{"compound": "trigonal Br₆GeScTl", "space_group": "P312, #149", "system": "substitutional Pb on the Tl site, 1/6 substitution", "method": "LDA", "net spin moment of the cell [μB]": 1, "largest spin moment on one atom [μB]": 0.151}